Computed values

Task: estimate the PBEsol result for NiAu2Zn [P4mm].
Answer: product of resistivity and electron mean free path, averaged over directions 8.985 10⁻¹⁶ Ω m², basal-plane resistivity scaling figure of merit (ρ0λ) 9.101 10⁻¹⁶ Ω m², product of resistivity and electron mean free path along the c direction 8.761 10⁻¹⁶ Ω m², νH 0.429, polycrystalline longitudinal sound velocity 3.664 km s⁻¹ and aggregate shear-wave velocity VS 1.288 km s⁻¹

Q: What does r2SCAN give for Mg4Cd2TeSe5 [P1]?
A: The hole effective mass mh* harmonically averaged over directions is 0.592 m_0, the highest Γ-point phonon frequency of the simulation cell is 290.1 cm^-1 and the enthalpy of mixing ΔH_mix from the Cmc21 end members Mg2CdTe3 and Mg2CdSe3 is 9.279 meV per atom.